{"formula": "rhombohedral LiSc₂Cl₆", "sg": "R3", "xc": "DFT-r2SCAN", "total magnetic moment per atom [μ_B/atom]": 0.11}